crystal	space group	method	mean distance from Rb to its 13 nearest neighbours [Å]
CsRbNp2Cu2S6	Amm2	GGA-PBEsol	3.647